Computed values

| crystal | symmetry | system | theory | remark | result |
|---|---|---|---|---|---|
| Ti5In4Ga | P4/mmm | - | SevenNet-0 (machine-learned potential) | - | wavenumber of the lowest-lying optical phonon at the Brillouin zone centre (negative if imaginary) 39.58 cm⁻¹ |
| cubic ZrAuAl | F-43m, no. 216 | - | HSE06 | - | calculated band gap 0.86 eV |
| In3Al5P6As2 | Pm | Hf substituting for In (site 2 of 3), 1 in 6 | GAM | - | ΔE_sub 1.02 eV |
| CsKSr2Bi2 | P4mm | - | PBEsol | - | harmonic mean of the directional hole effective masses 0.651 m₀ |
| RaCa2As2 | P-3m1 | - | PET-MAD-S 1.6 (machine-learned potential) | - | E_f -1.36 eV atom⁻¹ |
| (11-20)-oriented trigonal InB3N4 surface | P3m1, no. 156 | 5.5 Å film | HSE06 | doubtful: the cells may differ in a second way, such as a distortion that only some of them made, so their differences needn't come from the stated change | surface energy -2.12 J/m² |
| trigonal LaAuAsH | P3m1, no. 156 | - | HSE06 | - | calculated direct gap Eg,dir 0.751 eV; harmonic mean of the directional hole effective masses 0.154 m₀ |
| tetragonal MgBeSnPbAs4 | I-4, no. 82 | - | PBEsol | - | calculated band gap 0.22 eV |